{"formula": "SnGeSi₆", "sg": "R3m", "xc": "GFN1-xTB (tight binding)", "remark": "without LO-TO splitting", "highest Γ-point phonon frequency [1/cm]": 453}
{"formula": "V₂Zr₂GeSi", "sg": "P4mm", "xc": "r2SCAN", "calculated E_g [eV]": 0.00}